Simulation summary

a free-standing (001) film of 6 cation layers cut from monoclinic (P21/c) ZrO2, with 1 NH3 taken up on each face per 27 Å² cell by HSE06 on r2SCAN+rVV10 geometries (remark: not checked against measurements; sensitive to the arrangement of H; the k-mesh can miss a band edge) => electron affinity from the bulk CBM, averaged over both surfaces 1.99 eV
m-HfO2 (001) slab in vacuum (P21/c, 8 cation layers), 26 Å² surface cell, 2 × (one O swapped for 2 F) on each of the top and bottom faces by one-shot HSE06 on r2SCAN+rVV10 orbitals and geometries (remark: not checked against measurements; the k-mesh can miss a band edge) => electron affinity from the bulk CBM, averaged over both surfaces 4.46 eV